Simulation summary

wz-AlN with Sc on 16.7% of all cation sites, ordered into alternate cation layers along c (stress-free, Al40Sc8N48 cell, single domain) was studied in DFT (PBEsol), where its d33 equals 10.7 pm/V, its d31 equals -4.2 pm/V, its d15 equals -3.3 pm/V and its substrate-clamped piezoelectric response d33,f along c equals 6.96 pm/V.
Within HSE06 hybrid DFT, Pca2₁ Hf0.5Zr0.5O2 with 6.25% Gd on cation sites and 3.12% F on anion sites (stress-free, one quasi-random Hf15Zr15Gd2O62F2 cell, single domain, axis 1 the long one and 3 along the polarization as counted from fluorite) (remark: not checked against measurements) is found to have a d33 of -1.7 pm/V, a d31 of -4.2 pm/V, a d32 of -2.0 pm/V, a d15 of -4.0 pm/V, a d24 of 6.4 pm/V and a substrate-clamped piezoelectric response d33,f along c of -3.41 pm/V.
Within r²SCAN+rVV10, magnesium- and niobium-codoped wurtzite GaN, with 33.3% and 16.7% of cation sites occupied, respectively (stress-free, one quasi-random Ga24Mg16Nb8N48 cell, single domain) (remark: this method missed its lab check) is found to have a d33 of 13.6 pm/V, a d31 of -4.7 pm/V, a d15 of -2.7 pm/V and a substrate-clamped piezoelectric response d33,f along c of 8.92 pm/V.
polar orthorhombic (Pca21) Hf0.5Zr0.5O2 with Mg on 9.38% of the cation sites and compensating vacancies on 4.69% of the O sites (stress-free, one quasi-random Zr15Hf14Mg3O61 cell, single domain, axis 1 the long one and 3 along the polarization as counted from fluorite) was studied in r2SCAN meta-GGA (remark: not checked against measurements), where its d33 equals -1.3 pm/V, its d31 equals 1.6 pm/V, its d32 equals -2.5 pm/V, its d15 equals 3.1 pm/V, its d24 equals 15.3 pm/V and its substrate-clamped piezoelectric response d33,f along c equals -1.76 pm/V.
Within HSE06 hybrid DFT, wurtzite Al0.75Sc0.25N with 12.5% La on the cation sublattice (stress-free, one quasi-random Al30Sc12La6N48 cell, single domain) (remark: the same calculation in r2SCAN+rVV10 missed its lab check) is found to have a d33 of 18.2 pm/V, a d31 of -7.5 pm/V, a d15 of -5.4 pm/V and a substrate-clamped piezoelectric response d33,f along c of 10.16 pm/V.
beryllium- and hafnium-codoped wurtzite AlN, with 8.33% and 8.33% of cation sites occupied, respectively (stress-free, one quasi-random Al40Be4Hf4N48 cell, single domain) was studied in r²SCAN+rVV10 (remark: this method missed its lab check), where its d33 equals 8.3 pm/V, its d31 equals -3.3 pm/V, its d15 equals -2.4 pm/V and its substrate-clamped piezoelectric response d33,f along c equals 5.79 pm/V.